r²SCAN+rVV10 gives the band of the bend of OH bonded to Si (mixed with the Si-O stretch of OH bonded to Si; motion of the slab's own bonds; 4 modes per cell) at the reacting site before the step O-H* + MoOCl4 → O-MoOCl3* + HCl on α-cristobalite SiO<sub>2</sub>(101) with a single-silanol density of 4.9 nm⁻² (1.6 nm² cell) a relative weight of the specified vibration in the band of 61 %.